{"formula": "PuNa2KI6", "sg": "R3, rhombohedral", "xc": "r2SCAN+rVV10", "net spin moment [μB per atom]": 0.5}